HSE06@PBE gives wurtzite BP in P63mc a calculated energy band gap of 1.67 eV. In experiments on BP (phase not stated), the band gap is 2.1 eV (approximate value).

DFT (PBEsol) gives neutral antisite carbon on the silicon sublattice (C_{Si}) in tetragonal Ge2SiC in P-4m2 (32 atoms per supercell) an electronic density of states near the Fermi level (within about 0.4 eV) of 0.082 states/eV per atom.

PBE+D3(BJ) gives a two-dimensional structure of monoclinic HfPtS4 in P2/m (1L) (remark: doubtful: the cell's symmetry or starting geometry may have kept it from a lower structure) an IP of 5.98 eV.

r2SCAN meta-GGA gives orthorhombic BaAg2TiS4 in I222 a calculated maximum gap around the Fermi energy of 0.589 eV and a calculated HOMO-LUMO gap of 0.589 eV.